the RPA on a second structure type (on r²SCAN's orbitals) predicts that wurtzite lithium bromide has a RPA total energy of the NaCl-type polymorph relative to this structure of 4 meV per atom.